PBEsol gives Cs₂Ag₄Cl₄IBr (No. 6) a bulk modulus of 10 GPa.
PBEsol predicts that InGaSb2 (I-42d) has a bulk modulus of 47 GPa.
MACE-MPA-0 (machine-learned potential) gives NaH3SeO5 (Cc) a bulk modulus of 23 GPa.
PBEsol gives Sb₄Se₃Te₃ (No. 12) a bulk modulus of 34 GPa.
PBEsol predicts that MoFeAl (No. 107) has a bulk modulus of 217 GPa.
PET-MAD-S 1.6 (machine-learned potential) predicts that Cd₂HgS₂Se (No. 8) has a bulk modulus of 54 GPa.
SevenNet-0 (machine-learned potential) gives TaVN₂ (No. 187) a bulk modulus of 365 GPa.
MACE-MPA-0 (machine-learned potential) predicts that In₄Al₂B₂Sb₃As₅ (No. 38) has a bulk modulus of 55 GPa.
rigid-ion Morse (force field) gives ZrTi₃O₈ (No. 21) a bulk modulus of 190 GPa.
PBEsol gives ScAlIn₂O₆ (No. 146) a bulk modulus of 185 GPa.
SevenNet-l3i5 (machine-learned potential) predicts that MgCd₂Hg₃O₆ (No. 8) has a bulk modulus of 83 GPa.
SevenNet-0 (machine-learned potential) gives PbAl₂SnO₆ (No. 146) a bulk modulus of 140 GPa.
PET-OMat-S (machine-learned potential) gives YSc₂InGa₂N₆ (No. 8) a bulk modulus of 151 GPa.
MACE-MPA-0 (machine-learned potential) predicts that CuFeSe₂ (No. 156) has a bulk modulus of 55 GPa.
PBE predicts that Ti2GaAl (Pmmm) has a bulk modulus of 117 GPa.
PET-OMat-S (machine-learned potential) predicts that Pt3NiAl6 (P3m1) has a bulk modulus of 145 GPa.